First-principles data

Within harmonic transition-state theory on r²SCAN+rVV10//rev-vdW-DF2, the reaction Ru(C2H5)Cp(CO)2* → Ru(CH3CH)Cp(CO)2* + H* on C2H5-precovered Ru(10-15) (4.1 nm⁻²) (simulation cell of 1.69 nm² in the surface plane) (remark: the same calculation in rev-vdW-DF2 missed its lab check on clean surfaces' barriers; any barrier to entering the layer is left out; may be too fast, as any rise to the separated fragments isn't counted) is found to have a log10 γ (reaction probability per gas-phase collision with the surface, no blocking by the layer, 300 °C) of 0.0. Within harmonic transition-state theory on optB88-vdW//rev-vdW-DF2, the transfer of one hydrogen atom from HCHO* to the surface, leaving HCO*, on Mo(110) initially covered with 2.3 Cp rings/nm² (simulation cell of 1.75 nm² in the surface plane) (remark: the same calculation in rev-vdW-DF2 missed its lab check on clean surfaces' barriers; any barrier to entering the layer is left out) is found to have a log10 γ (reaction probability per gas-phase collision with the surface, no blocking by the layer, 300 °C) of 0.0. Within harmonic transition-state theory on optB88-vdW//rev-vdW-DF2, the reaction Rh(CH2CHCHCH2)(Cp)* → Rh(Cp)* + CH2CHCHCH2* on Rh(111) precovered with 1.9 (Cp) per nm² (1.57 nm² cell) (remark: the same calculation in rev-vdW-DF2 missed its lab check on clean surfaces' barriers; the barrier may be too high, as the path starts above the reactants' lowest state; DFT didn't follow the whole path; may be too fast, as any rise to the separated fragments isn't counted) is found to have a log10 γ (reaction probability per gas-phase collision with the surface, no blocking by the layer, 300 °C) of -3.1. the reaction Ir(EtCp)(chd)* → Ir(EtCp)* + chd* on Ir(211) precovered with 5.5 H per nm² (1.82 nm² cell, chd: 1,3-cyclohexadiene) was studied in harmonic transition-state theory on r²SCAN+rVV10//rev-vdW-DF2 (remark: the same calculation in rev-vdW-DF2 missed its lab check on clean surfaces' barriers; DFT didn't follow the whole path; the saddle is mainly another motion than the bond's breaking; may be too fast, as any rise to the separated fragments isn't counted), where its log10 γ (reaction probability per gas-phase collision with the surface, no blocking by the layer, 300 °C) equals 0.0.